## Mo3WO12 (Cm), +1% biaxial strain in the (001) plane
r2SCAN+rVV10 results
strain energy per atom: 1.897 meV atom⁻¹
mean in-plane stress σ∥ (positive = tensile): 2.578 GPa

## In4Ga2N3As3 (P3m1, no. 156), (0001) in-plane biaxial strain of +2.25%, no out-of-plane cell relaxation
PET-OMat-S (machine-learned potential) results
strain energy per atom: 9.020 meV atom⁻¹
mean in-plane stress σ∥ (positive = tensile): 2.970 GPa

## laitakarite (Bi4Se3), uniaxially strained by +2.4% along [0001]
GFN1-xTB (tight binding) results
strain energy per atom: 1.756 meV atom⁻¹
uniaxial stress σ (positive in tension): 0.862 GPa

## C4H6Cl10Ge4 (P-1, no. 2), uniaxially strained by +0.5% along [010]
r2SCAN+D3(BJ) results
strain energy per atom: -0.032 meV atom⁻¹
uniaxial stress σ (positive in tension): -0.009 GPa